Computed values

When the neutral Al_In defect (site 2 of 3) in In5AlSb6 (#25) (supercell size: 24 atoms, reference: pure elements) is calculated with MACE-MPA-0 (machine-learned potential), the formation energy is -0.1 eV.